Simulation summary

crystal  space group  method  energy of mixing from CaSc2O4 and CaIn2O4 in the Cmcm structure [meV/atom]
monoclinic Ca<sub>2</sub>Sc<sub>3</sub>InO<sub>8</sub>  No. 8  r²SCAN  8.545